Computed values

We ran DFT-PBEsol on interstitial O at the 1/2⟨110⟩ 60° dislocation in Pt (space group Fm-3m) (Burgers vector 1/2⟨110⟩, line along ⟨110⟩, glide plane (111), one defect per 8.3 Å of line) and found that its shortest interatomic distance to O at the core is 2.02 angstrom, its Loewdin partial charge of the oxygen atom at the dislocation core is -0.66 e, its distance from the dislocation core center to the most stable site is 3.4 angstrom and its ΔV/V (Voronoi) of its most favorable site in the clean core is 4.6 %.
When the adsorbed product of the step MoCl5 → MoCl4* + Cl* on clean (110) surface of copper (coverage 0.93 per nm²) is calculated with r2SCAN on r2SCAN+rVV10 geometries (remark: the product may have lower forms), the electron work function (EWF) with adsorbate is 5.06 eV.